Simulation summary

## the gas-phase reaction Ta(NtBu)(NEtMe)3 + H2O → Ta(NtBu)(NEtMe)2(OH) + HNEtMe
PBE0-D3(BJ) results
remark: not checked against measurements; the reactants first form a complex; the barrier from the reactants' complex may be much higher
activation enthalpy at 298 K (one step, from separated reactants): -11.3 kJ/mol
activation entropy at 298 K and 1 bar (one step, from separated reactants): -167 J/(mol K)

## gas-phase reaction Te(OEt)2 + NH3 → Te(NH2)(OEt) + EtOH
ωB97M-V//PBE0-D3(BJ) results
remark: not checked against measurements; the barrier from the reactants' complex may be much higher
activation enthalpy at 298 K (one step, from separated reactants): 76.1 kJ/mol
Gibbs energy of activation at 298 K and 1 bar (one step, from separated reactants): 121 kJ/mol
Gibbs energy of activation at 500 K and 1 bar (one step, from separated reactants): 151 kJ/mol
Gibbs energy of activation at 700 K and 1 bar (one step, from separated reactants): 182 kJ/mol

## gas-phase reaction RuO4 + Si(OH)(OSiH3)3 → RuO3(OSi(OSiH3)3)(OH), second reactant: a molecular model of a lone silanol; surface modeled: silica
ωB97M-V//ωB97X-D3(BJ) results
remark: not checked against measurements
activation enthalpy at 298 K (from separated reactants, singlet path): 115.6 kJ/mol

## gas-phase reaction Si(nPr)(OMe)3 + H2O → Si(nPr)(OH)(OMe)2 + MeOH
ωB97M-V//PBE0-D3(BJ) results
remark: not checked against measurements; the barrier from the reactants' complex may be much higher
activation enthalpy at 298 K (one step, from separated reactants): 91.3 kJ/mol
Gibbs energy of activation at 298 K and 1 bar (one step, from separated reactants): 147 kJ/mol
Gibbs energy of activation at 500 K and 1 bar (one step, from separated reactants): 182 kJ/mol
Gibbs energy of activation at 700 K and 1 bar (one step, from separated reactants): 216 kJ/mol

## metathesis reaction WCl6 + AlI3 → WCl5I + AlClI2 in the gas phase
PW6B95-D3(BJ)//ωB97X-D3(BJ) results
remark: not checked against measurements
activation enthalpy at 298 K (from separated reactants, singlet path): 2.1 kJ/mol

## the gas-phase reaction HfCpCl3 + SiH(OSiH3)3 → Hf(Si(OSiH3)3)Cl3 + CpH, second reactant: a molecular model of a hydride; surface modeled: silica
r²SCAN-D4//ωB97X-D3(BJ) results
remark: not checked against measurements; the saddle lies below the separated products; another of the model's groups binds in the highest saddle, which may lie too low
activation enthalpy at 298 K (from separated reactants, singlet path): 228.0 kJ/mol

## gas-phase reaction MoO2Br2 + cyclo[CH2SiH2CH2SiH2] → MoO2(CH2SiH2CH2SiH2Br)Br, second reactant: a molecular model of a carbosilane ring of two Si; surface modeled: a low-k organosilicate
ωB97M-V//ωB97X-D3(BJ) results
remark: not checked against measurements
activation enthalpy at 298 K (from separated reactants, singlet path): 116.8 kJ/mol

## gas-phase reaction AlH3(NEtMe2) + HF → AlH2F(NEtMe2) + H2
PBE0-D3(BJ) results
remark: not checked against measurements; the reactants first form a complex; the barrier from the reactants' complex may be much higher
activation enthalpy at 298 K (one step, from separated reactants): -8.0 kJ/mol
activation entropy at 298 K and 1 bar (one step, from separated reactants): -150 J/(mol K)

## gas-phase oxidative addition of NH3 to Co(CH2CHCH2)(CO)2 to form CoH(CH2CHCH2)(NH2)(CO)2
PBE0-D3(BJ)//ωB97X-D3(BJ) results
remark: the same calculation in ωB97M-V missed its lab check on activation energies
activation enthalpy at 298 K (from separated reactants, singlet path): 149.4 kJ/mol

## gas-phase reaction CH3NHCN → CH2NCN + H2
ωB97M(2)//PBE0-D3(BJ) results
remark: the same calculation in ωB97M-V missed its lab check on main-group barriers
activation enthalpy at 298 K (one step): 401.4 kJ/mol

## gas-phase oxidative addition Ru(PhEt) + CH3OH → RuH(CH3O)(PhEt), PhEt: ethylbenzene
ωB97M-V//ωB97X-D3(BJ) (ωB97X-V for some structures) results
remark: this method missed its lab check on activation energies
activation enthalpy at 298 K (from separated reactants, singlet path): -1.3 kJ/mol

## gas-phase reaction Ru(acac)3 + NH3 → Ru(NH2)(acac)2 + Hacac, acac: acetylacetonato
ωB97M-V//PBE0-D3(BJ) results
remark: not checked against measurements; the saddle lies below the separated products; a lower saddle may have been missed; the barrier from the reactants' complex may be much higher
activation enthalpy at 298 K (one step, from separated reactants): 105.0 kJ/mol
Gibbs energy of activation at 298 K and 1 bar (one step, from separated reactants): 148 kJ/mol
Gibbs energy of activation at 500 K and 1 bar (one step, from separated reactants): 178 kJ/mol
Gibbs energy of activation at 700 K and 1 bar (one step, from separated reactants): 208 kJ/mol

## gas-phase reaction W(NtBu)2(OtBu)2 → W(NtBu)2(OH)(OtBu) + Me2C=CH2
r²SCAN-D4//ωB97M-V results
remark: not checked against measurements
activation enthalpy at 298 K (one step): 192.4 kJ/mol

## gas-phase reaction Co(iPr-amd)2 + HF → CoF(iPr-amd) + HiPr-amd, iPr-amd: N,N'-diisopropylacetamidinato
r²SCAN-D4//PBE0-D3(BJ) results
remark: not checked against measurements; the saddle lies below the separated products; the reactants first form a complex; the barrier from the reactants' complex may be much higher
activation enthalpy at 298 K (one step, from separated reactants): -50.6 kJ/mol

## the gas-phase ligand exchange Rh(CH2CHCH2)(CO)2 + SiH3N(CH3)2 → Rh(N(CH3)2)(CO)2 + SiH3CH2CHCH2
ωB97M-V//ωB97X-D3(BJ) results
remark: not checked against measurements; the saddle lies below the separated products
activation enthalpy at 298 K (from separated reactants, singlet path): 122.6 kJ/mol

## the gas-phase reaction Al(dmap)I2 → Al(CH3)I2 + CH3N(CH3)CH2CHO, dmap: 1-dimethylamino-2-propoxide
optB88-vdW//PBE0-D3(BJ) results
remark: the same calculation in ωB97M-V missed its lab check on main-group barriers; the saddle lies below the separated products
activation enthalpy at 298 K (one step): 257.3 kJ/mol